First-principles data

Calculations on WGeSi [#123] with MACE-MPA-0 (machine-learned potential) yield an elastic stiffness constant C44 of 135.7 GPa.

Calculations on HfZrNbN3 [#156] with SevenNet-0 (machine-learned potential) yield an elastic stiffness constant C44 of 122.1 GPa, a νH of 0.367, a longitudinal wave speed cL in a polycrystal of 6.491 km/s, a transverse elastic wave velocity in the polycrystal of 2.973 km/s and a Debye temperature derived from elastic moduli of 439.2 K.